monoclinic hafnium oxide (P2_1/c, monoclinic), C-Cu pair (C_{O}–Cu_{i}) | DFT-HSE06 (remark: the host may rearrange around C_O–Cu_i(-3); a level of C_O–Cu_i may be missing) | total magnetic moment in charge state -3: 0 μ_B